DFT results

monoclinic AlGaSe3 (space group Cc), in the GaAlS3 lattice by PBEsol -> ε(0) 12.1
CaNb2O5 (space group Pmmn) by PBEsol -> volumetric mass density 4.694 g/cm^3, avg. NN distance rNN 1.951 angstrom, a 3.630 angstrom, unit-cell edge length b 12.17 angstrom, lattice parameter c 4.899 angstrom, mean first-shell distance ⟨R⟩ for the Nb site 1.799 angstrom
Gd3CuAg2O6 (space group C2/m) by MACE-MPA-0 (machine-learned potential) -> E_f -2.37 eV/atom
Rb4ClBr3 (space group Pm-3m), -2.4% uniaxial strain along [110] by PBEsol -> total energy per atom referenced to zero strain 0.975 meV/atom, uniaxial stress (+ tensile, − compressive) -0.331 GPa
Sn5GeSi3C (space group Cm), -1.5% biaxial strain in the (001) plane by LDA -> electronic density of states near the Fermi level (within about 0.2 eV) 0.047 states/eV per atom, total energy per atom referenced to zero strain 4.477 meV/atom, mean in-plane normal stress in the tension-positive convention -2.046 GPa
orthorhombic Co2HfSc3 (space group Fmm2) by PBEsol -> E_f -0.25 eV/atom
orthorhombic Zn5Zr (space group Cmmm) by HSE06 -> E_f -0.18 eV/atom
tetragonal Lu3N3O4Si2 (space group I-4m2) by HSE06 -> calculated lowest direct bandgap 3.958 eV, hole effective mass (harmonic mean over directions) 1.004 m_0
cubic NiRuSc2 (space group Fm-3m) by PET-OMat-S (machine-learned potential) -> compression modulus 123 GPa
hexagonal C2GeSi (space group P-6m2), +0.5% [1-100] uniaxial strain by r²SCAN+D3(BJ) -> average transverse strain -0.059 %
CsKLiBi (space group R3m) by r²SCAN+rVV10 -> effective mass of electrons 0.10 m_0
trigonal NbS3TeW (space group P3m1) by rVV10 -> compression modulus 54 GPa
monoclinic O2Si (space group C2) by SevenNet-0+D3(BJ) (machine-learned potential) -> lowest optical phonon frequency at Γ (imaginary shown as negative) 35.93 cm-1
monoclinic Al2NiPdTa2 (space group C2/m) by PBEsol -> E_f -0.47 eV/atom
tetragonal MgO5Zn4 (space group I-4m2) by PBEsol (remark: without LO-TO splitting) -> highest-frequency Γ mode without LO–TO splitting 602 cm-1
tetragonal InLuO2Y (space group I4mm) by optPBE-vdW -> electronic density of states near the Fermi level (within about 0.2 eV) 0.534 states/eV per atom
trigonal AlAsIn2P2 (space group P3m1) by GFN1-xTB (tight binding) -> elastic stiffness constant C44 18.53 GPa, ν (Hill average) 0.349, empirically estimated Vickers hardness 3.255 GPa, longitudinal acoustic velocity (polycrystalline average) 4.575 km/s, speed of sound (shear waves, polycrystal) 2.204 km/s, θD from the mean sound velocity 253.8 K
Hf2TiTe6 (space group R-3) by r²SCAN+rVV10 (remark: without LO-TO splitting) -> highest-frequency Γ mode without LO–TO splitting 218 cm-1
trigonal C3HfN3Nb5 (space group P3m1) by HSE06 (remark: doubtful: it includes the strain energy of another functional's geometry) -> E_f -0.95 eV/atom
rhombohedral AsAuSn (space group R3m) by HSE06 (remark: doubtful) -> hole effective mass (harmonic mean over directions) 0.242 m_0
W2ZrTiN4 (space group P3m1) by r2SCAN -> electronic density of states near the Fermi level (within about 0.2 eV) 0.463 states/eV per atom
Zr3V3SiAs2 (space group P-62m) by PBEsol+DMFT -> highest long-lived on-site d-electron moment in the paramagnetic (PM) phase 0.973 μ_B, instantaneous d-shell moment (maximum over sites) 2.105 μ_B, quasiparticle mass renormalisation 1.839
orthorhombic AlAsBSb (space group Pmm2), -1% biaxial strain parallel to (001) by r2SCAN -> a 3.772 angstrom, unit-cell edge length b 3.820 angstrom, lattice parameter c 5.705 angstrom, volumetric mass density 4.736 g/cm^3, avg. NN distance rNN 2.287 angstrom, minimum distance from As to its nearest neighbors 2.209 angstrom
orthorhombic AlIn2N4Sc (space group Cmmm) by MACE-MPA-0 (machine-learned potential) -> E_f -0.55 eV/atom